compound & symmetry & system & functional & ionization energy [eV] \\
\hline
Ni2GeO4 & Fd-3m & (100) surface & r²SCAN & 6.51 \\
(100)-oriented sulvanite Cu$_{3}$VS$_{4}$ surface & - & - & r²SCAN & 4.55 \\
(100)-oriented BiInTe surface & P2$_{1}$/m, #11 & - & r2SCAN+rVV10 & 5.03 \\
(10-1)-oriented Ca$_{3}$Al$_{2}$P$_{4}$ surface & C2/c, #15 & - & r²SCAN & 4.34 \\
(0001)-oriented InSiTe$_{3}$ surface & P-31m, #162 & - & r2SCAN+rVV10 & 5.43 \\
(11-20)-oriented Sr$_{3}$(BO$_{3}$)P surface & P6$_{3}$/mmc, #194 & - & r²SCAN & 3.32 \\
(110)-oriented Zn$_{2}$VO$_{4}$ surface & P4$_{1}$22, #91 & - & r²SCAN & 4.64 \\
TiPN3 & C2/c & (110) surface & r²SCAN & 6.38 \\